* orthorhombic TiLu2O5 [Pnma, #62]: r²SCAN root-mean-square displacement of lutetium atoms along a at 298 K 0.066 angstrom, Lu rms displacement from equilibrium along b, ⟨u_b²⟩^(1/2), at 298 K 0.060 angstrom, rms displacement of Lu along c at 298 K 0.063 angstrom, root-mean-square displacement of titanium atoms along a at 298 K 0.057 angstrom, Ti rms displacement from equilibrium along b, ⟨u_b²⟩^(1/2), at 298 K 0.058 angstrom, rms displacement of Ti along c at 298 K 0.059 angstrom
* orthorhombic PtCaO3 [Pnma, #62], at 300 K: r²SCAN median free path of the heat carriers 27 nm, thermal-conductivity-weighted median phonon group velocity 3.1 km/s, median lifetime of heat-carrying phonons 6.7 ps
* orthorhombic Cu2BaP4 [Fddd, #70]: r2SCAN + spin-orbit coupling (remark: The undoped crystal's own electrons and holes change the coefficient by 10 μV/K or more up to 10²¹ per cm³ at 300 K, up to 10²¹ at 600 K and up to 10²¹ at 900 K, and the second set's often at heavier doping and lower temperature too. Those values, of which some even have their sign reversed, hang on the overlap, and on giving electrons and holes the same relaxation time. r2SCAN can close a real gap. HSE06 gives these bands no gap) intrinsic σ/τ along the a axis at room temperature 37 ×10¹⁸ per Ω m s, intrinsic σ/τ along the a axis at 600 K 41 ×10¹⁸ per Ω m s, intrinsic σ/τ along the a axis at 900 K 46 ×10¹⁸ per Ω m s, ratio of b-axis electrical conductivity to relaxation time at room temperature without doping 49 ×10¹⁸ per Ω m s, ratio of b-axis electrical conductivity to relaxation time at 600 K without doping 52 ×10¹⁸ per Ω m s, ratio of b-axis electrical conductivity to relaxation time at 900 K without doping 56 ×10¹⁸ per Ω m s
* NiGa2GeO6 [C2/c], at 300 K: r2SCAN+U κL,a 18 W/(m K), κL along b 20 W/(m K), κL,c 26 W/(m K)